DFT results

compound & system & theory & widest C–In–N angle [degrees] \\
\hline
gaseous InMe2(dmp)⁺ & doublet, cation of: (3-dimethylaminopropyl)dimethylindium (DADI) & ωB97X-D3(BJ) & 105 \\